Hg2Zn6S6TeSe [Pm] was studied in DFT-r2SCAN (remark: doubtful: it includes the strain energy of another functional's geometry), where its formation energy referenced to the R3m phases of HgZn3S3Te and HgZn3S3Se equals 0.622 meV/atom.